formula & symmetry & system & method & volume [Å³/atom] \\
\hline
SrPbTi$_{2}$S$_{6}$ & P4/mmm, #123 & at 1 GPa & DFT (PBEsol) & 20.7 \\